Calculated properties

Task: estimate the rev-vdW-DF2 result for the formation of HCl* and Al* from AlCl* and H* on Rh(111) (remark: this method missed its lab check).
Answer: ETS − EIS, with the reactants adsorbed separately as the initial state 2.07 eV